Calculated properties

DFT-PBEsol predicts that Cr₄PdGaS₈ in F4̄3m, cubic has a theoretical band gap of 0.00 eV.
DFT-HSE06 gives RbPBr6 in C2/m (+3% biaxial strain in the (001) plane) a lowest optical phonon at the zone centre (negative if imaginary) of 21.70 cm⁻¹.
DFT-r2SCAN predicts that CaBeAsH in P3m1, trigonal has a mean electron effective mass of 0.53 m_e.
DFT-PBEsol gives Ti₂W₃ in R3̄m, rhombohedral (+3% (0001) biaxial strain) a volume of 16.1 Å³/atom.